{"formula": "TiTaSi", "case": "(100) film, ~11 Å thick, indexed on the ordered crystal's axes, outermost Ti replaced by Hf", "xc": "rev-vdW-DF2", "DOS near E_F (about ±0.2 eV) [states/eV per atom]": 0.764}
{"formula": "MgZrPdZn", "sg": "F-43m", "case": "(110) surface, 18.3 Å film", "xc": "HSE", "DOS near E_F (about ±0.2 eV) [states/eV per atom]": 0.395}
{"formula": "trigonal PdAu3In3Sn3(11-20) surface", "sg": "P3m1", "case": "6.7-Å-thick slab", "xc": "r²SCAN", "DOS near E_F (about ±0.2 eV) [states/eV per atom]": 0.489}
{"formula": "tetragonal Sc5RuAl4(110) surface", "sg": "P4/mmm", "case": "4.7-Å-thick slab", "xc": "DFT-LDA", "DOS near E_F (about ±0.2 eV) [states/eV per atom]": 0.883}
{"formula": "orthorhombic NiBi3(010) surface", "sg": "Pnma", "case": "6.1-Å-thick slab", "xc": "r²SCAN", "remark": "doubtful", "DOS near E_F (about ±0.2 eV) [states/eV per atom]": 0.533}
{"formula": "V3SiC", "sg": "Pnma", "case": "(001) surface, 11.1 Å film", "xc": "GGA-PBEsol", "DOS near E_F (about ±0.2 eV) [states/eV per atom]": 0.818}
{"formula": "trigonal CoAuIn(11-20) surface", "sg": "P3m1", "case": "4.4-Å-thick slab", "xc": "HSEsol", "DOS near E_F (about ±0.2 eV) [states/eV per atom]": 0.390, "spin polarisation in the vicinity of the Fermi level [%]": 0.28, "maximum spin magnetic moment on a single atom [Bohr magnetons]": 2.059}
{"formula": "trigonal LaScPd2Ga2", "sg": "P-3m1", "xc": "BLYP", "DOS near E_F (about ±0.2 eV) [states/eV per atom]": 0.746}
{"formula": "tetragonal ErAgTe2", "sg": "P-421m", "xc": "r²SCAN", "DOS near E_F (about ±0.2 eV) [states/eV per atom]": 0.790, "spin polarisation in the vicinity of the Fermi level [%]": -85.17, "maximum spin magnetic moment on a single atom [Bohr magnetons]": 2.762}
{"formula": "cubic Ba2As(110) surface", "sg": "Fm-3m", "case": "8.2-Å-thick slab", "xc": "GGA-PBEsol", "DOS near E_F (about ±0.2 eV) [states/eV per atom]": 0.941}
{"formula": "tetragonal TiPtNiZn(100) surface", "sg": "I-4m2", "case": "3.8-Å-thick slab", "xc": "WC", "remark": "doubtful", "DOS near E_F (about ±0.2 eV) [states/eV per atom]": 0.448}
{"formula": "orthorhombic BaIrIn2(001) surface", "sg": "Cmcm", "case": "4.0-Å-thick slab", "xc": "r²SCAN", "DOS near E_F (about ±0.2 eV) [states/eV per atom]": 0.921}